{"formula": "CuSF", "sg": "C2/m", "xc": "r2SCAN+D3(BJ)", "lattice constant b [Å]": 5.051, "lattice constant c [Å]": 7.300, "density [g/cm³]": 4.429, "mean distance to the nearest neighbour [Å]": 1.947, "β of the conventional cell [°]": 96.63, "mean distance from Cu to its 3 nearest neighbours [Å]": 2.076}